At the DFT (r2SCAN) level, a (110)-oriented Pt<sub>5</sub>Rh surface (space group P4/mmm) (5.8 Å film) shows an electronic density of states near the Fermi level (within about 0.2 eV) of 1.662 states/eV per atom. According to BEEF-vdW, the (110) surface of Pt5Ge (space group C2/m) (4.5 Å film) (remark: doubtful: it includes the strain energy of another functional's geometry) has a surface energy per unit area of 1.35 J m⁻². At the DFT (PBEsol) level, TaWCr2 (space group Fm-3m) shows an average volume per atom of 13.9 A^3/atom. At the DFT (PBEsol) level, Cr<sub>W</sub> in Cu<sub>2</sub>Pd<sub>3</sub>W (space group P4/mmm) (1 in 4) shows a substitutional energy of 0.31 eV. At the hybrid DFT (HSE06) level, the (110) surface of B2 VRu (space group Pm-3m) (6.3 Å film) shows a theoretical VBM–CBM gap of 0.00 eV. In the lab, bulk VRu (CsCl type, Pm-3m) shows a band gap of 0 eV (a metal, no gap). According to DFT (PBEsol), neutral Vac<sub>C</sub> (next to 3 Ti and 3 V) in V<sub>3</sub>TaTi<sub>4</sub>C<sub>4</sub> (space group R3m) (24-atom cell) (remark: doubtful: the average over energy may be far from the value at the Fermi level itself, and can even change the other way) has an electronic density of states near the Fermi level (within about 0.4 eV) of 0.866 states/eV per atom. At the N12 level, neutral He<sub>i</sub> in Ga<sub>3</sub>Y (space group C2/m) (36-atom cell, Y-rich) (remark: doubtful: it includes the strain energy of another functional's geometry) shows a formation enthalpy of 2.52 eV. At the N12 level, a (100)-oriented ordered Mg<sub>0.4</sub>Cd<sub>0.2</sub>Zn<sub>0.4</sub>S surface (space group I-4m2) (3.9 Å film) shows a theoretical direct band gap of 2.889 eV. At the hybrid DFT (HSE06) level, Ga<sub>2</sub>Ag<sub>2</sub>SO<sub>3</sub> (space group C2) shows an average distance d<sub>avg</sub> from S to the 4 nearest atoms of 2.419 Å and an average distance d<sub>avg</sub> from O to the 4 nearest atoms of 2.155 Å. According to DFT-LDA, a (001)-oriented film of PbF<sub>3</sub> (about 9 Å thick, with Cl for the outermost F) has a CBM depth below vacuum of 5.89 eV. At the DFT (r2SCAN) level, SnCdAg<sub>2</sub>S<sub>4</sub> (space group Pm) shows a cell parameter a of 6.781 Å, a length of lattice vector b of 4.023 Å and a lattice parameter c of 7.280 Å. According to DFT (PBEsol), Li<sub>Ag</sub> (5-fold site) in silver hydrogen phosphate (space group P3<sub>1</sub>12) (1 in 6) has a substitutional energy of -3.41 eV.